Within DFT-HSE06, the (10-10) surface of KSnAs (P63mc) (7.1 Å film) is found to have an electron affinity of 2.61 eV. Y substituting for Ca in CaMg4Hf (P-6m2) (16.7% Y) was studied in DFT-PBE, where its density of states within about 0.4 eV of the Fermi level equals 0.996 states/eV per atom.